Simulation summary

formula; symmetry; system; method; remark; result; observed
LiCa₂Mg; Fm3̄m, No. 225; -0.5% biaxial strain in the (001) plane; PBE; -; "mass per unit volume 1.476 g/cm³; ⟨dNN⟩ 3.440 Å; shortest center-to-vertex distance in the Li coordination polyhedron 3.440 Å; longest Li bond length in the first coordination shell 3.440 Å; out-of-plane strain ε⊥ for the (001) orientation 0.696 %"; -
beta-SnF₂; -; -2% uniaxial strain along [100]; rev-vdW-DF2; -; "longest Sn bond length in the first coordination shell 2.380 Å; mean strain normal to the load axis 0.525 %"; -
Hf₂TiCrN₄; P2/m, No. 10; +1.5% biaxial strain in the (100) plane; PBE; -; "DOS near EF (about ±0.4 eV) 0.426 states/eV per atom; largest atomic spin magnetic moment 1.754 μB; total energy per atom referenced to zero strain 6.857 meV/atom; mean in-plane normal stress in the tension-positive convention 6.917 GPa"; -
Hf₄GaN₃; P6₃/mmc, No. 194; -; PBEsol; -; DOS near EF (about ±0.4 eV) 0.228 states/eV per atom; -
WMoIr₃Al₇; P312, No. 149; -; MACE-MPA-0 (machine-learned potential); -; "elastic stiffness constant C44 72.56 GPa; Poisson's ratio from the Hill-averaged bulk and shear moduli 0.325; aggregate compressional wave velocity VP 5.182 km s⁻¹; polycrystalline transverse sound velocity 2.639 km s⁻¹; ΘD (elastic) 359.5 K"; -
InGa₂N₂Sb; Imm2, No. 44; -; r2SCAN+rVV10; -; volume per atom 17 Å³ per atom; -
ScGa3Al4N8; Cm; -; PBEsol; -; volume per atom 11 Å³ per atom; -
modified-fluorite RuO₂; -; -; LDA; -; bulk modulus K 339 GPa; bulk modulus 399 GPa (cubic Pa-3)
Li₃Cu; Pm3̄m, No. 221; -; PBE; doubtful; mean Fermi velocity ⟨vF⟩ 6.306 10⁵ m/s; -
Ta₂W₂Mo; Fmm2, No. 42; -1.6% uniaxial strain along [001]; PBE; -; DOS near EF (about ±0.2 eV) 0.547 states/eV per atom; -
B₅P₃As₂; R3m, No. 160; -3% uniaxial strain along [0001]; PBEsol; -; volume per atom 12 Å³ per atom; -
VMoSe₃Te; P3m1, No. 156; on the lattice of WMoSe3Te; PBE; -; magnetization M 0.1 μ_B/atom; -
Sc₂BiAlO₆; R3, No. 146; -; MACE-MPA-0 (machine-learned potential); -; softest optical mode frequency at q = 0 (negative if unstable) 108.2 1/cm; -
LuNi2B2C; I4/mmm; -1% biaxial strain in the (110) plane; r2SCAN; -; "DOS near EF (about ±0.2 eV) 0.463 states/eV per atom; total energy per atom referenced to zero strain 2.910 meV/atom; mean in-plane normal stress in the tension-positive convention -4.310 GPa"; -
NbAs; I4₁md, No. 109; -; PET-MAD-S 1.6 (machine-learned potential); -; elastic stiffness constant C44 91.50 GPa; -
CuAu-ordered AlGaN₂; -; -; HSE06@PBE; -; calculated VBM–CBM gap 3.9 eV; -
CuBr; -; 2D sheet; PBEsol; -; ionisation energy 5.2 eV; -
FeHfNb2O8; P2; -; PBE+U; -; largest atomic spin magnetic moment 3.750 μB; -
TaNbRu₂; P4/mmm, No. 123; -; PET-OMat-S (machine-learned potential); without LO-TO splitting; maximum zone-center phonon frequency (no LO-TO splitting) 195 1/cm; -
Pb₂GeSe₃; P3̄m1, No. 164; -; r2SCAN; doubtful: it includes the strain energy of another functional's geometry; formation energy per atom -0.5 eV/atom; -
WV3O8; Cmmm; -; PBE; doubtful; largest atomic spin magnetic moment 1.262 μB; -
Ba₂PbTiO₆; P4mm, No. 99; -; WC; doubtful: it includes the strain energy of another functional's geometry; formation energy per atom -2.5 eV/atom; -
NaMg₂Ta₃O₁₀; P4/mmm, No. 123; -; PBE; -; volume per atom 14 Å³ per atom; -
FeTaO₂Se₂; Cmmm, No. 65; -; PBEsol; not the ground state; "mass per unit volume 7.538 g/cm³; ⟨dNN⟩ 2.159 Å; a-axis lattice constant 6.882 Å; lattice parameter b 8.774 Å; c-axis lattice parameter 3.114 Å; mean distance between the iron site and the 2 closest atoms 2.184 Å"; -
Sc₂TiO₅; Cmc2₁, No. 36; -; PBE; -; formation energy per atom -3.5 eV/atom; -
AgCu; P3m1; -2.25% biaxial strain in the (11-20) plane, other dimensions held; AM05; -; calculated VBM–CBM gap 0.0 eV; -
CdIn₂Se₄; I4̄2m, No. 121; at 1.5 GPa; RPBE; -; volume per atom 30 Å³ per atom; -
NiNb₂S₅; Cmcm, No. 63; -2.25% biaxial strain in the (010) plane; PBE+D3(BJ); -; "a-axis lattice constant 3.275 Å; lattice parameter b 12.08 Å; c-axis lattice parameter 14.69 Å; mass per unit volume 4.627 g/cm³; ⟨dNN⟩ 2.325 Å; shortest center-to-vertex distance in the Nb coordination polyhedron 2.435 Å"; -
HfZr₃O₈; Amm2, No. 38; -1.5% biaxial strain in the (001) plane; HSE06@PBE; -; calculated direct gap Eg,dir 6.379 eV; -
In₃AlGaP₅; Cm, No. 8; on the lattice of In3AlGaAs5; PBEsol; -; "⟨dNN⟩ 2.506 Å; mean distance between the phosphorus site and the 4 closest atoms 2.563 Å"; -
Pd₃Ni₅Si₈; Pm, No. 6; +1.5% biaxial strain in the (010) plane; MACE-MPA-0 (machine-learned potential); -; volume per atom 13 Å³ per atom; -
BC2N; P2221; at 2 GPa; PBE; without LO-TO splitting; maximum zone-center phonon frequency (no LO-TO splitting) 1231 1/cm; -